{"compound": "orthorhombic Mg2Pt3Au3", "space_group": "No. 47", "method": "r²SCAN", "free-carrier plasma frequency [eV]": 5.18, "rms electron group velocity at E_F [×10⁵ m/s]": 7.98, "ρ·λ [×10⁻¹⁶ Ω m²]": 15.6, "minimum unscreened plasma frequency [eV]": 5.02, "ω_p,max [eV]": 5.37, "product of resistivity and electron mean free path along the most favourable axis [×10⁻¹⁶ Ω m²]": 14.0}
{"compound": "orthorhombic CsAlCl4", "space_group": "No. 62", "method": "r2SCAN+rVV10", "E_form [eV per atom]": -2.15}
{"compound": "cubic Pr3Au3Sb4", "space_group": "No. 220", "method": "r2SCAN+rVV10", "bulk-to-shear modulus ratio": 1.93, "v_l [km s⁻¹]": 3.85, "transverse wave speed c_T [km s⁻¹]": 2.13, "average elastic wave velocity v_m [km s⁻¹]": 2.37, "T_Debye [K]": 240, "minimum lattice contribution to the thermal conductivity [W m-1 K-1]": 0.52}
{"compound": "tetragonal Sr2CaPt2", "space_group": "No. 127", "method": "r²SCAN", "Sr 4d partial density of states at the Fermi level per eV per Sr atom": 0.19, "Ca 3d partial density of states at the Fermi level per eV per Ca atom": 0.15, "Pt 5d partial density of states at the Fermi level per eV per Pt atom": 0.064}
{"compound": "hexagonal MgAs2O6", "space_group": "No. 193", "method": "r²SCAN", "m_e* (∥ ab) [mₑ]": 0.37, "electron effective mass along c [mₑ]": 0.47}
{"compound": "rhombohedral YScTe2", "space_group": "No. 166", "method": "r2SCAN+rVV10", "Y 4d partial density of states at the Fermi level per eV per Y atom": 0.86, "Sc 3d partial density of states at the Fermi level per eV per Sc atom": 1.41, "Te 5s partial density of states at the Fermi level per eV per Te atom": 0.009, "Te 5p partial density of states at the Fermi level per eV per Te atom": 0.075}
{"compound": "hexagonal YbHg2", "space_group": "No. 191", "method": "r²SCAN", "free-carrier plasma energy without interband screening [eV]": 4.29, "minimum unscreened plasma energy over polarizations [eV]": 3.84, "lowest plasmon energy [eV]": 2.62, "width of the transparent region above the plasmon frequency [eV]": 0.00, "plasmonic quality factor −ε_1/ε_2 at 633 nm": 0.82, "solar absorptance at zero transmittance [%]": 31}
{"compound": "hexagonal Y6MnSb2", "space_group": "No. 189", "method": "r2SCAN+rVV10", "magnetization M [μB per atom]": 0.15}
{"compound": "rhombohedral Pu7O12", "space_group": "No. 148", "method": "r²SCAN", "E_form [eV per atom]": -3.53}
{"compound": "tetragonal Sc5Mg4Zr", "space_group": "No. 123", "method": "r²SCAN", "E_form [eV per atom]": -0.02}
{"compound": "trigonal NaScPuBr6", "space_group": "No. 163", "method": "r2SCAN+rVV10 shifted to the HSE06 gap", "n(E ⊥ c) at 589 nm": 1.47, "refractive index along the c axis at 589 nm": 1.93}
{"compound": "tetragonal YZr4Zn5", "space_group": "No. 123", "method": "r²SCAN", "Y 4d orbital occupancy per atom": 2.6, "DOS-weighted average of E − E_F over occupied Y 4d states [eV]": -1.74, "Zr 4d orbital occupancy per atom": 3.5, "DOS-weighted average of E − E_F over occupied Zr 4d states [eV]": -1.67, "Zn 3d orbital occupancy per atom": 9.9, "DOS-weighted average of E − E_F over occupied Zn 3d states [eV]": -7.24}
{"compound": "monoclinic Tl3MoF7", "space_group": "No. 8", "method": "r2SCAN+U shifted to the HSE06 gap", "photon energy at which the direct absorption coefficient reaches 1 μm⁻¹ [eV]": 3.46, "calculated optical absorption onset relative to E_g [eV]": 0.52, "photon energy at which the direct absorption coefficient reaches 10 μm⁻¹ [eV]": 4.83, "direct absorption coefficient at 589 nm [per μm]": 0.00, "ideal PCE at 0.5 μm absorber thickness (direct transitions only) [%]": 1.5}
{"compound": "triclinic C13H16ClN3O2S", "space_group": "No. 2", "method": "r2SCAN+rVV10 shifted to the HSE06 gap", "refractive index in the long-wavelength limit": 1.78, "ε_∞": 3.17, "589 nm refractive index": 1.83, "long-wavelength birefringence": 0.205, "Δn(589 nm)": 0.244, "ν_d": 22}
{"compound": "orthorhombic BaAl2O4", "space_group": "No. 62", "method": "r²SCAN", "C44 [GPa]": 21.0, "C55 [GPa]": 81.3, "C66 [GPa]": 52.3}
{"compound": "hexagonal NaSrP", "space_group": "No. 189", "method": "r2SCAN+rVV10", "hole effective mass in the ab plane [mₑ]": 1.6, "hole effective mass along the c axis [mₑ]": 0.22}
{"compound": "Ca2MgAs2", "space_group": "Cmc21", "method": "r2SCAN+rVV10 shifted to the HSE06 gap", "refractive index in the long-wavelength limit": 2.78, "ε_∞": 7.74, "589 nm refractive index": 3.19, "long-wavelength birefringence": 0.029, "Δn(589 nm)": 0.025, "photon energy at which the direct absorption coefficient reaches 1 μm⁻¹ [eV]": 2.27}
{"compound": "tetragonal MnNi5Se", "space_group": "No. 123", "method": "r²SCAN", "maximum local spin magnetic moment μ_spin within a sphere [Bohr magnetons]": 3.71}
{"compound": "tetragonal Tm10S19", "space_group": "No. 86", "method": "r²SCAN", "remark": "4f levels left out", "band gap pressure coefficient [meV/GPa]": -29.3, "calculated volume deformation potential of the band gap a_V [eV]": 2.78, "calculated direct-gap volume deformation potential a_V [eV]": 2.47, "modulus of hydrostatic compression [GPa]": 94.6}
{"compound": "tetragonal PdCu4Al2", "space_group": "No. 139", "method": "r²SCAN", "wavelength of the dip in R(λ) [nm]": 420, "dip reflectivity R_dip [%]": 40}
{"compound": "triclinic Ni3Pt7", "space_group": "No. 2", "method": "r²SCAN", "Ni 3d partial density of states at the Fermi level per eV per Ni atom": 1.00, "Pt 5d partial density of states at the Fermi level per eV per Pt atom": 0.85}
{"compound": "Ti6RhGa", "space_group": "Amm2", "method": "r²SCAN", "C11 [GPa]": 189, "C12 [GPa]": 126, "C13 [GPa]": 94.9, "C22 [GPa]": 172, "C23 [GPa]": 94.5, "C33 [GPa]": 178}
{"compound": "triclinic V(PO4)F", "space_group": "No. 2", "method": "r2SCAN+U", "minimum phosphorus–oxygen bond distance d_min [angstrom]": 1.51, "minimum vanadium–oxygen bond distance d_min [angstrom]": 1.84, "minimum vanadium–fluorine bond distance d_min [angstrom]": 1.94}
{"compound": "monoclinic Ca2La3Ni2", "space_group": "No. 12", "method": "r²SCAN", "magnitude of the Ni quadrupole coupling constant [MHz]": 11.5, "highest nuclear quadrupole resonance frequency of nickel [MHz]": 6.30}
{"compound": "orthorhombic Ca2La3Mg3", "space_group": "No. 71", "method": "r²SCAN", "volume dependence of the magnetic moment, ∂ln m/∂ln V": 0.73, "modulus of hydrostatic compression [GPa]": 27.0}
{"compound": "orthorhombic Sc4MnAl3", "space_group": "No. 47", "method": "r²SCAN", "C44 [GPa]": 15.9, "C55 [GPa]": 82.7, "C66 [GPa]": 83.9}
{"compound": "rhombohedral K4CeTb3S8", "space_group": "No. 166", "method": "r2SCAN+rVV10 shifted to the HSE06 gap", "refractive index in the long-wavelength limit": 2.01, "ε_∞": 4.04, "589 nm refractive index": 2.06, "long-wavelength birefringence": 0.090, "Δn(589 nm)": 0.103, "ν_d": 26}
{"compound": "tetragonal YCo9Al2", "space_group": "No. 127", "method": "r²SCAN", "magnetization M [μB per atom]": 1.18}
{"compound": "tetragonal Hf4AlP", "space_group": "No. 97", "method": "r²SCAN", "bulk modulus K [GPa]": 139}
{"compound": "orthorhombic GeSbSe", "space_group": "No. 52", "method": "r2SCAN+rVV10", "electron effective mass along [010] [mₑ]": 0.30, "electron effective mass along c [mₑ]": 0.31, "electron m* (∥ a) [mₑ]": 0.39}
{"compound": "monoclinic MgWTe3O12", "space_group": "No. 3", "method": "r²SCAN", "band gap pressure coefficient [meV/GPa]": -46.3, "calculated volume deformation potential of the band gap a_V [eV]": 3.12, "calculated direct-gap volume deformation potential a_V [eV]": 2.72, "modulus of hydrostatic compression [GPa]": 67.5}
{"compound": "monoclinic KAu(SO4)2", "space_group": "No. 15", "method": "r2SCAN shifted to the HSE06 gap", "photon energy at which the direct absorption coefficient reaches 1 μm⁻¹ [eV]": 3.28, "calculated optical absorption onset relative to E_g [eV]": 0.12, "photon energy at which the direct absorption coefficient reaches 10 μm⁻¹ [eV]": 3.90, "direct absorption coefficient at 589 nm [per μm]": 0.00, "ideal PCE at 0.5 μm absorber thickness (direct transitions only) [%]": 1.7}